DFT results

Compound & Space group & Theory & Result \\
\hline
orthorhombic Y$_2$OS$_2$ & Cmc2$_1$ & MACE-MPA-0+D3(BJ) (machine-learned potential) & Hill shear modulus 44.72 GPa; Hill Young's modulus E$_H$ 115.4 GPa; Voigt-Reuss-Hill Poisson ratio ν$_{VRH}$ 0.290; aggregate compressional wave velocity V$_P$ 5.823 km/s; isotropic aggregate V$_S$ 3.164 km/s; θ$_D$ from the mean sound velocity 392.6 K \\
trigonal KIrTe$_2$ & P$\bar{3}$m1 & DFT-PBEsol & Hill shear modulus 28.54 GPa; Hill Young's modulus E$_H$ 71.89 GPa; second-order elastic constant C$_{11}$ 114.6 GPa; second-order elastic constant C$_{12}$ 38.07 GPa; second-order elastic constant C$_{13}$ 27.67 GPa \\
monoclinic Ga$_2$Al$_2$TeSe$_5$ & Cm & MACE-MPA-0+D3(BJ) (machine-learned potential) & Hill shear modulus 18.33 GPa; Hill Young's modulus E$_H$ 47.38 GPa; highest zone-center phonon frequency of the computed cell 311.9 cm⁻¹; ΔH$_{mix}$ relative to GaAlSe$_3$ (Cmc21) and GaAlTe$_3$ (Cmc21) 13.98 meV atom⁻¹; Voigt-Reuss-Hill Poisson ratio ν$_{VRH}$ 0.292 \\
tetragonal AgGa$_4$AlTe$_8$ & P$\bar{4}$2m & SevenNet-l3i5+D3(BJ) (machine-learned potential) & Hill shear modulus 18.20 GPa; Hill Young's modulus E$_H$ 46.70 GPa; second-order elastic constant C$_{11}$ 52.65 GPa; second-order elastic constant C$_{12}$ 30.54 GPa; second-order elastic constant C$_{13}$ 27.40 GPa; second-order elastic constant C$_{33}$ 47.35 GPa \\
In2Ga3BAs6 & Pmm2 & DFT-PBEsol & Hill shear modulus 37.25 GPa; Hill Young's modulus E$_H$ 94.76 GPa; Voigt-Reuss-Hill Poisson ratio ν$_{VRH}$ 0.272; estimated Vickers hardness (empirical correlation) 5.624 GPa; aggregate compressional wave velocity V$_P$ 4.657 km/s; isotropic aggregate V$_S$ 2.606 km/s \\
rhombohedral Cd$_3$HgS$_2$Te$_2$ & R3m & DFT-PBEsol & Hill shear modulus 14.70 GPa; Hill Young's modulus E$_H$ 40.05 GPa; second-order elastic constant C$_{11}$ 71.86 GPa; second-order elastic constant C$_{12}$ 37.45 GPa; second-order elastic constant C$_{13}$ 34.19 GPa; second-order elastic constant C$_{33}$ 79.42 GPa \\
hexagonal BaCuBi & P$\bar{6}$m2 & PET-OMAD-S (machine-learned potential) & Hill shear modulus 24.46 GPa; Hill Young's modulus E$_H$ 60.84 GPa; second-order elastic constant C$_{11}$ 87.70 GPa; second-order elastic constant C$_{12}$ 36.21 GPa; second-order elastic constant C$_{13}$ 11.95 GPa; second-order elastic constant C$_{33}$ 69.07 GPa \\
trigonal BaNb$_2$F$_6$ & P$\bar{3}$1m & PET-MAD-S 1.6 (machine-learned potential) & Hill shear modulus 27.96 GPa; Hill Young's modulus E$_H$ 74.98 GPa; second-order elastic constant C$_{11}$ 124.2 GPa; second-order elastic constant C$_{12}$ 71.96 GPa; second-order elastic constant C$_{13}$ 51.03 GPa; second-order elastic constant C$_{33}$ 114.6 GPa \\
rhombohedral Hg$_7$Se$_2$Te$_5$ & R3m & Stillinger-Weber (force field) & Hill shear modulus 15.35 GPa; Hill Young's modulus E$_H$ 41.33 GPa; second-order elastic constant C$_{11}$ 67.32 GPa; second-order elastic constant C$_{12}$ 34.79 GPa; second-order elastic constant C$_{13}$ 32.09 GPa; second-order elastic constant C$_{33}$ 69.48 GPa \\
orthorhombic Ga$_3$AlAs$_2$Bi$_2$ & Pmm2 & DFT-PBEsol & Hill shear modulus 26.86 GPa; Hill Young's modulus E$_H$ 68.91 GPa; Voigt-Reuss-Hill Poisson ratio ν$_{VRH}$ 0.283; aggregate compressional wave velocity V$_P$ 3.788 km/s; isotropic aggregate V$_S$ 2.085 km/s; θ$_D$ from the mean sound velocity 230.6 K \\
cubic Ba$_2$LuPO$_6$ & Fm$\bar{3}$m & SevenNet-l3i5+D3(BJ) (machine-learned potential) & Hill shear modulus 86.40 GPa; Hill Young's modulus E$_H$ 224.1 GPa; Voigt-Reuss-Hill Poisson ratio ν$_{VRH}$ 0.297; aggregate compressional wave velocity V$_P$ 6.320 km/s; isotropic aggregate V$_S$ 3.398 km/s; θ$_D$ from the mean sound velocity 482.9 K \\
hexagonal Be$_5$Hf & P6/mmm & PET-OMAD-S (machine-learned potential) & Hill shear modulus 103.7 GPa; Hill Young's modulus E$_H$ 240.5 GPa; second-order elastic constant C$_{11}$ 226.2 GPa; second-order elastic constant C$_{12}$ 85.14 GPa; second-order elastic constant C$_{13}$ 45.34 GPa; second-order elastic constant C$_{33}$ 256.7 GPa \\
Ag2CdGeSeS3 & Cm & PET-MAD-S 1.6+D3(BJ) (machine-learned potential) & Hill shear modulus 13.54 GPa; Hill Young's modulus E$_H$ 37.27 GPa; highest zone-center phonon frequency of the computed cell 365.9 cm⁻¹; ΔH$_{mix}$ relative to Ag$_2$CdGeS$_4$ (I$\bar{4}$2m) and Ag$_2$CdGeSe$_4$ (I$\bar{4}$2m) -0.221 meV atom⁻¹; Voigt-Reuss-Hill Poisson ratio ν$_{VRH}$ 0.376; aggregate compressional wave velocity V$_P$ 3.641 km/s \\
hexagonal FrInTe$_2$ & P6$_3$/mmc & PET-MAD-S 1.6 (machine-learned potential) & Hill shear modulus 12.85 GPa; Hill Young's modulus E$_H$ 33.53 GPa; second-order elastic constant C$_{11}$ 41.25 GPa; second-order elastic constant C$_{12}$ 22.85 GPa; second-order elastic constant C$_{13}$ 17.36 GPa; second-order elastic constant C$_{33}$ 61.89 GPa \\
trigonal Cd$_3$Mg$_5$S$_6$Se$_2$ & P3m1 & MACE-MPA-0 (machine-learned potential) & Hill shear modulus 15.75 GPa; Hill Young's modulus E$_H$ 42.81 GPa; second-order elastic constant C$_{11}$ 73.72 GPa; second-order elastic constant C$_{12}$ 44.32 GPa; second-order elastic constant C$_{13}$ 34.53 GPa; second-order elastic constant C$_{33}$ 80.47 GPa \\
In4PAs2Sb & I-42m & PET-OMat-S (machine-learned potential) & Hill shear modulus 25.08 GPa; Hill Young's modulus E$_H$ 63.84 GPa; second-order elastic constant C$_{11}$ 69.01 GPa; second-order elastic constant C$_{12}$ 35.87 GPa; second-order elastic constant C$_{13}$ 35.98 GPa; second-order elastic constant C$_{33}$ 67.47 GPa \\
TiCuAl5 & P4/mmm & PET-OMat-S (machine-learned potential) & Hill shear modulus 43.10 GPa; Hill Young's modulus E$_H$ 112.2 GPa; second-order elastic constant C$_{11}$ 161.2 GPa; second-order elastic constant C$_{12}$ 30.31 GPa; second-order elastic constant C$_{13}$ 82.51 GPa; second-order elastic constant C$_{33}$ 143.7 GPa \\
cubic LiCaCoH$_6$ & F$\bar{4}$3m & DFT (LDA) & Hill shear modulus 33.63 GPa; Hill Young's modulus E$_H$ 83.72 GPa; second-order elastic constant C$_{11}$ 105.1 GPa; second-order elastic constant C$_{12}$ 29.42 GPa; second-order elastic constant C$_{44}$ 31.08 GPa \\
rhombohedral Cs$_2$Ge$_2$O$_3$ & R$\bar{3}$m & MACE-MPA-0 (machine-learned potential) & Hill shear modulus 17.65 GPa; Hill Young's modulus E$_H$ 42.64 GPa; second-order elastic constant C$_{11}$ 85.31 GPa; second-order elastic constant C$_{12}$ 19.42 GPa; second-order elastic constant C$_{13}$ 5.80 GPa; second-order elastic constant C$_{33}$ 26.08 GPa \\
monoclinic TiNiSi & C2/m & SevenNet-0 (machine-learned potential) & Hill shear modulus 33.40 GPa; Hill Young's modulus E$_H$ 93.84 GPa; Voigt-Reuss-Hill Poisson ratio ν$_{VRH}$ 0.405; aggregate compressional wave velocity V$_P$ 6.116 km/s; isotropic aggregate V$_S$ 2.448 km/s; θ$_D$ from the mean sound velocity 347.8 K \\
rhombohedral Ga$_7$AlAs$_7$Bi & R3m & DFT-PBEsol & Hill shear modulus 34.21 GPa; Hill Young's modulus E$_H$ 87.12 GPa; second-order elastic constant C$_{11}$ 114.6 GPa; second-order elastic constant C$_{12}$ 42.44 GPa; second-order elastic constant C$_{13}$ 35.47 GPa; second-order elastic constant C$_{33}$ 120.8 GPa \\
rhombohedral ZrSn$_2$S$_6$ & R$\bar{3}$ & rVV10 & Hill shear modulus 17.84 GPa; Hill Young's modulus E$_H$ 45.68 GPa; second-order elastic constant C$_{11}$ 102.0 GPa; second-order elastic constant C$_{12}$ 35.42 GPa; second-order elastic constant C$_{13}$ 14.88 GPa \\
tetragonal In$_5$P$_2$As$_3$ & I$\bar{4}$m2 & GFN1-xTB (tight binding) & Hill shear modulus 17.50 GPa; Hill Young's modulus E$_H$ 47.75 GPa; second-order elastic constant C$_{11}$ 86.18 GPa; second-order elastic constant C$_{12}$ 38.68 GPa; second-order elastic constant C$_{13}$ 50.40 GPa; second-order elastic constant C$_{33}$ 75.58 GPa \\
ScRhFeCd & F-43m & PET-OMat-S (machine-learned potential) & Hill shear modulus 23.20 GPa; Hill Young's modulus E$_H$ 65.31 GPa; second-order elastic constant C$_{11}$ 123.4 GPa; second-order elastic constant C$_{12}$ 114.7 GPa; second-order elastic constant C$_{44}$ 58.11 GPa; Voigt-Reuss-Hill Poisson ratio ν$_{VRH}$ 0.407 \\
ZrRu3B & Pm-3m & SevenNet-0 (machine-learned potential) & Hill shear modulus 75.61 GPa; Hill Young's modulus E$_H$ 205.1 GPa; second-order elastic constant C$_{11}$ 419.2 GPa; second-order elastic constant C$_{12}$ 147.8 GPa; second-order elastic constant C$_{44}$ 50.03 GPa; Voigt-Reuss-Hill Poisson ratio ν$_{VRH}$ 0.356 \\
Al3SnCu2 & Fmm2 & PET-OMat-S (machine-learned potential) & Hill shear modulus 27.35 GPa; Hill Young's modulus E$_H$ 73.36 GPa; highest zone-center phonon frequency of the computed cell 260.5 cm⁻¹; ΔH$_{mix}$ relative to Al$_2$Cu (I4/mcm) and Sn$_2$Cu (I4/mcm) 64.79 meV atom⁻¹; Voigt-Reuss-Hill Poisson ratio ν$_{VRH}$ 0.341; aggregate compressional wave velocity V$_P$ 4.539 km/s \\
rhombohedral B$_7$P$_2$As$_3$Sb$_2$ & R3m & PET-OMAD-S+D3(BJ) (machine-learned potential) & Hill shear modulus 95.96 GPa; Hill Young's modulus E$_H$ 232.7 GPa; second-order elastic constant C$_{11}$ 274.5 GPa; second-order elastic constant C$_{12}$ 68.94 GPa; second-order elastic constant C$_{13}$ 55.30 GPa; second-order elastic constant C$_{33}$ 306.6 GPa \\
monoclinic BaSb$_2$O$_6$ (barium antimonate) & C2/m & MACE-MPA-0+D3(BJ) (machine-learned potential) & Hill shear modulus 40.82 GPa; Hill Young's modulus E$_H$ 104.1 GPa; highest zone-center phonon frequency of the computed cell 772.0 cm⁻¹; Voigt-Reuss-Hill Poisson ratio ν$_{VRH}$ 0.275; aggregate compressional wave velocity V$_P$ 4.944 km/s; isotropic aggregate V$_S$ 2.756 km/s \\
Os3RuSe8 & R-3 & PET-OMAD-S (machine-learned potential) & Hill shear modulus 99.45 GPa; Hill Young's modulus E$_H$ 246.1 GPa; highest zone-center phonon frequency of the computed cell 265.5 cm⁻¹; ΔH$_{mix}$ relative to RuSe$_2$ (Pa$\bar{3}$) and OsSe$_2$ (Pa$\bar{3}$) -0.795 meV atom⁻¹; Voigt-Reuss-Hill Poisson ratio ν$_{VRH}$ 0.237; aggregate compressional wave velocity V$_P$ 5.272 km/s \\
tetragonal Cs$_2$LiCdF$_6$ & I4/mmm & DFT-r2SCAN & Hill shear modulus 10.12 GPa; Hill Young's modulus E$_H$ 28.05 GPa; Voigt-Reuss-Hill Poisson ratio ν$_{VRH}$ 0.386; aggregate compressional wave velocity V$_P$ 3.283 km/s; isotropic aggregate V$_S$ 1.414 km/s; θ$_D$ from the mean sound velocity 187.3 K \\
TiPdGe & P63/mmc & DFT-PBEsol & Hill shear modulus 55.52 GPa; Hill Young's modulus E$_H$ 149.7 GPa; second-order elastic constant C$_{11}$ 288.2 GPa; second-order elastic constant C$_{12}$ 150.2 GPa; second-order elastic constant C$_{13}$ 107.4 GPa; second-order elastic constant C$_{33}$ 207.8 GPa \\
orthorhombic Ba$_4$AsCl$_5$ & Immm & PET-OMat-S (machine-learned potential) & Hill shear modulus 12.02 GPa; Hill Young's modulus E$_H$ 30.63 GPa; highest zone-center phonon frequency of the computed cell 175.2 cm⁻¹; Voigt-Reuss-Hill Poisson ratio ν$_{VRH}$ 0.274; aggregate compressional wave velocity V$_P$ 3.306 km/s; isotropic aggregate V$_S$ 1.844 km/s \\